DFT results

Zr₂Mo₂C₃ [#12] / r²SCAN / ρ_ph(300 K) along the best-conducting direction (r2SCAN, SOC-corrected where applicable) 26.01 μΩ-cm
ScMoB₄ [#71] / r²SCAN / ρ_ph(300 K) along the best-conducting direction (r2SCAN, SOC-corrected where applicable) 12.56 μΩ-cm
Zr₆Ti₁₂O [#166] / r²SCAN / ρ_ph(300 K) along the best-conducting direction (r2SCAN, SOC-corrected where applicable) 102.51 μΩ-cm
Sr₃Pd₃Cd [#63] / r²SCAN / ρ_ph(300 K) along the best-conducting direction (r2SCAN, SOC-corrected where applicable) 18.09 μΩ-cm
NbNi₂B₂ [#12], spin-orbit: if heavy / r²SCAN / ρ_ph(300 K) along the best-conducting direction (r2SCAN, SOC-corrected where applicable) 23.23 μΩ-cm / ρ_max/ρ_min over directions (r2SCAN, SOC-corrected where applicable) 2.08 / phonon-limited resistivity at 77 K from the Ziman formula (r2SCAN, including any spin-orbit correction) 3.22 μΩ-cm / temperature coefficient of the phonon-limited resistivity at 300 K 0.421 % per K / τ_Drude (300 K, r2SCAN, SOC-corrected where applicable) 15.7 fs / r²SCAN intraband plasma frequency with spin-orbit coupling correction, if any 3.17 eV
Ca₅YO₆ [#12] / r²SCAN / ρ_ph(300 K) along the best-conducting direction (r2SCAN, SOC-corrected where applicable) 21.51 μΩ-cm
ZrTiC [#74], spin-orbit: if heavy / r²SCAN / ρ_ph(300 K) along the best-conducting direction (r2SCAN, SOC-corrected where applicable) 35.87 μΩ-cm / ρ_max/ρ_min over directions (r2SCAN, SOC-corrected where applicable) 1.91 / phonon-limited resistivity at 77 K from the Ziman formula (r2SCAN, including any spin-orbit correction) 4.51 μΩ-cm / temperature coefficient of the phonon-limited resistivity at 300 K 0.428 % per K / τ_Drude (300 K, r2SCAN, SOC-corrected where applicable) 27.0 fs / r²SCAN intraband plasma frequency with spin-orbit coupling correction, if any 1.97 eV
Sr₂LaO₃ [#71] / r²SCAN / ρ_ph(300 K) along the best-conducting direction (r2SCAN, SOC-corrected where applicable) 29.62 μΩ-cm
Ca3InN [Pm-3m] / r²SCAN / ρ_ph(300 K) along the best-conducting direction (r2SCAN, SOC-corrected where applicable) 27.43 μΩ-cm
Ca₂Ni₆As₅ [#139] / r²SCAN / ρ_ph(300 K) along the best-conducting direction (r2SCAN, SOC-corrected where applicable) 34.57 μΩ-cm
Zr3Al3C [Fd-3m] / r²SCAN / ρ_ph(300 K) along the best-conducting direction (r2SCAN, SOC-corrected where applicable) 161.40 μΩ-cm
SrGa₂Al₂ [#139] / r²SCAN / ρ_ph(300 K) along the best-conducting direction (r2SCAN, SOC-corrected where applicable) 20.15 μΩ-cm